## amorphous InGaZnO_x (In/Ga/Zn molar ratio 1/3/6), O atom (bonded to 4 Zn at 1.95 to 2.09 Å), quenched structure 5, no defects
r2SCAN with semicore states results
remark: such values missed their lab check; a learned potential made the glass
nuclear quadrupole coupling constant C_Q of ¹⁷O: 1.76 MHz

## a single Sn adatom at a B step (with a triangular microfacet) of Ru(0001)
transition-state theory on r2SCAN+rVV10 with PBEsol's prefactor results
remark: this method missed its lab check on barriers; the slab's magnetism may be an artefact
periphery-diffusion hopping rate per path along the foot of the step at 25 °C: 780000 s⁻¹
periphery-diffusion hopping rate per path along the foot of the step at 100 °C: 1.5e+07 s⁻¹
periphery-diffusion hopping rate per path along the foot of the step at 250 °C: 4.1e+08 s⁻¹
periphery-diffusion hopping rate per path along the foot of the step at 400 °C: 2.6e+09 s⁻¹

## rutile (TiO2), nickel atom occupying a titanium lattice site (Ni_Ti), in the q = 0 charge state
r2SCAN results
remark: such values missed their lab check, which had only other elements; metastable, as the same atoms form a lower defect; the ground state's spin is unsure
ΔE_B(Ti 2p) relative to the perfect crystal (initial state, mean of 2 atoms 2.9 Å from the defect centre): 0.00 eV
ΔE_B(Ti 2p) relative to the perfect crystal (initial state, mean of 3 atoms 3.5 Å from the defect centre): -0.01 eV

## reaction SiH3CH3* → CH3* + SiH3* on Si-terminated IrSi(011) (axes b < a < c) precovered with 2.5 CH2CHCH2 per nm², A = 1.57 nm²
rev-vdW-DF2 results
TS C···Si distance (bond cleavage): 2.50 angstrom
magnitude of the imaginary frequency at the transition state in the rigid-slab approximation: 287 cm^-1
Q_ads^TS (Bader, net): 0.18 e
ZPE correction to the forward barrier: -0.09 eV

## 2H-MoS2 (P63/mmc) with a substitutional Fe_Mo density of 7.7×10²⁰ cm⁻³ (4.17% of the Mo sublattice), bulk layered, fixed cell of the undoped crystal (r2SCAN+rVV10), periodic neutral dopants, C2v site, SOC excluded
TASK on r2SCAN+rVV10 geometries results
remark: not checked against measurements; another form is close in energy, and other methods may prefer it; other states lie between the host-like edges; the band edge that is followed isn't the host's outermost in this method
calculated doping-induced band gap change between the host-like band edges: -0.012 eV

## formation of RuH(CH2CHCHCH2)(CH3)(CO)2 from Ru(CH2CHCHCH2)(CO)2 and CH4 by gas-phase oxidative addition
transition-state theory with Eckart tunneling on ωB97M-V//ωB97X-D3(BJ) results
remark: this method missed its lab check on rates; may be far slower at low pressure
log10 per-collision reaction probability (HPL, 100 °C): -12.2
log10 per-collision reaction probability (HPL, 200 °C): -10.5
log10 per-collision reaction probability (HPL, 300 °C): -9.4
log10 per-collision reaction probability (HPL, 400 °C): -8.6

## surface reaction HCOOH(ads) → HCO(ads) + OH(ads) on CH2CHCH2-covered Ir(111) (2.9 CH2CHCH2 per nm²), A = 1.03 nm²
harmonic transition-state theory on r2SCAN+rVV10//rev-vdW-DF2 results
remark: the same calculation in rev-vdW-DF2 missed its lab check on clean surfaces' barriers; any barrier to entering the layer is left out
log10(s_r) at 300 °C, with s_r the reactive sticking coefficient without blocking by the layer: -0.1

## bixbyite In2O3 (Ia-3), Mg on In's site next to Zr on In's site, charge +1, spin 1/2, on the In site with 6 O at a mean 2.18 Å and the In site with 6 O at a mean 2.19 Å, about C1 symmetry
PBEsol on HSE06 geometries results
integrated spin density summed over all In sites: -0.01 electrons
integrated spin density summed over all Mg sites: 0.00 electrons
integrated spin density summed over all O sites: 1.02 electrons
integrated spin density summed over all Zr sites: 0.00 electrons

## GaN (P6_3mc), interstitial nickel at an undissociated basal-plane screw dislocation, Burgers vector 1/3⟨11-20⟩, line along ⟨11-20⟩, core structure: shuffle set, in the middle of a six-membered ring, one defect per 12.7 Å of line
r2SCAN results
remark: this method missed its lab check in Si
E_b to the dislocation (q = +1, E_b > 0 attractive): 2.31 eV
E_b to the dislocation (q = +2, E_b > 0 attractive): 2.06 eV
E_b to the dislocation (q = 0, E_b > 0 attractive): 2.48 eV

## one adsorbed Nb atom on an W(211) substrate
PBEsol results
remark: the same calculation in r2SCAN+rVV10 missed its lab check on barriers
hopping barrier along the easiest diffusion direction: 0.659 eV
ΔE_hop, second easiest direction: 3.055 eV
exchange diffusion barrier with a surface atom: 1.983 eV

## one argon atom introduced into the amorphous TiSi structure, single supercell, highest TS on the easiest percolation path, d(Ti) = 2.28, 2.30, 2.79 Å, w/o ZPE
PBEsol on rescaled r2SCAN geometries results
remark: not checked against measurements; a site's energy may be too low, if the glass itself settled; a most stable site has a host atom moved to another place, and a lower one may have been missed; for H in metallic glasses such barriers are mostly above the measured ones; a learned potential made the glass
activation barrier for diffusion: 2.33 eV

## amorphous InGaZnO_x (In/Ga/Zn molar ratio 1/4/1), O atom (neighbours Ga at 1.84 Å (which has 4 O), Ga at 1.87 Å (4 O), Zn at 2.00 Å (4 O), In at 2.34 Å (5 O)), defect-free quenched configuration #5, spectral broadening 1 eV, measured ZnO peak used as the energy calibration standard
r2SCAN with a full core hole results
remark: not checked against measurements; a learned potential made the glass
X-ray absorption cross-section σ at O K-edge peak 1 of 2: 1.05 Mb
σ_peak (O K-edge, 2nd of 2 peaks): 1.05 Mb